r2SCAN meta-GGA gives Ca3Rh4Al12 (P6_3/mmc) a mean Bader basin volume (Ca) of 13.4 Å³, a mean Bader basin volume (Rh) of 35.7 Å³ and a mean Bader basin volume (Al) of 11.4 Å³. r2SCAN meta-GGA gives SrFe2Ga3 (Cmcm) a bulk modulus of 77 GPa.